Calculated properties

* monoclinic Ag₂Ba₄O in P2₁/m, V_Ag⁰ (site 1 of 2), 28-atom cell: HISS density of states within about 0.4 eV of the Fermi level 0.584 states/eV per atom
* InSb-IV in Cmcm: HSE12 density of states within about 0.4 eV of the Fermi level 0.268 states/eV per atom
* tetragonal Ni₂HfSi₂ in I4/mmm, Ge_Si, 1 in 18: AM05 density of states within about 0.4 eV of the Fermi level 0.536 states/eV per atom
* tetragonal Ti₂ZrScP₂ in I4mm, Tiᵢ⁰, 30-atom cell: DFT-LDA density of states within about 0.4 eV of the Fermi level 0.780 states/eV per atom
* orthorhombic Rh₂HgPdO₆ in Cmmm, N_O (2-fold site), 1 in 18: r²SCAN density of states within about 0.4 eV of the Fermi level 0.481 states/eV per atom
* monoclinic Sc₆SiSe₃S₂ in C2/m, In_Sc (site 2 of 2), 1 in 18: HSE density of states within about 0.4 eV of the Fermi level 0.344 states/eV per atom
* delafossite CoPdO₂ in R3̄m, Cᵢ⁰, 28-atom cell: HLE17 density of states within about 0.4 eV of the Fermi level 0.221 states/eV per atom
* trigonal MoTa₃C₂ in P3m1, V_C⁰ (next to 3 Mo and 3 Ta), 24-atom cell: GGA-PBEsol density of states within about 0.4 eV of the Fermi level 0.510 states/eV per atom
* rhombohedral Bi₃GaAg₃S₈ in R3̄m, V_Bi⁰, 30-atom cell: HSE density of states within about 0.4 eV of the Fermi level 0.365 states/eV per atom
* tetragonal SnMnMg in P4/nmm: GAM density of states within about 0.4 eV of the Fermi level 0.570 states/eV per atom, spin polarisation near the Fermi level -39.41 %, largest spin moment on one atom 3.803 μB
* cubic InNb₁₅ in Pm3̄m: N12 density of states within about 0.4 eV of the Fermi level 1.148 states/eV per atom
* tetragonal CuZr₂As₄ in P4̄m2: r²SCAN density of states within about 0.4 eV of the Fermi level 0.235 states/eV per atom
* monoclinic Hf₃Co₂Si₄ in C2/m, V_Hf⁰ (13-fold site), 27-atom cell: HSEsol density of states within about 0.4 eV of the Fermi level 0.359 states/eV per atom
* LiSr3IrO6 in R-3c: GGA-PBEsol density of states within about 0.4 eV of the Fermi level 0.398 states/eV per atom, spin polarisation near the Fermi level -47.29 %, largest spin moment on one atom 0.895 μB
* monoclinic Al₈Ni₃ in C2/m: OFR2 density of states within about 0.4 eV of the Fermi level 0.484 states/eV per atom
* tetragonal Bi₂AuCa in P4/nmm, Oᵢ⁰, 32-atom cell: GGA-PBEsol density of states within about 0.4 eV of the Fermi level 0.482 states/eV per atom